[r²SCAN+rVV10] vacuum-separated HfO2 (111) slab containing 8 cation layers and constructed from the monoclinic structure (space group P21/c), H2O uptake: 4 per 49 Å² per face (remark: not checked against measurements): average bond length in cation layer 1 from the surface (averaged over both surfaces) = 2.128 Å, average bond length in cation layer 2 from the surface (averaged over both surfaces) = 2.123 Å, average bond length in cation layer 3 from the surface (averaged over both surfaces) = 2.125 Å, average bond length in cation layer 4 from the surface (averaged over both surfaces) = 2.125 Å
[r²SCAN+rVV10] vacuum-separated ZrO2 (100) slab containing 6 cation layers and constructed from the monoclinic structure (space group P21/c), HF uptake: 2 per 28 Å² per face (remark: not checked against measurements): average bond length in cation layer 1 from the surface (averaged over both surfaces) = 2.121 Å, average bond length in cation layer 2 from the surface (averaged over both surfaces) = 2.146 Å, average bond length in cation layer 3 from the surface (averaged over both surfaces) = 2.144 Å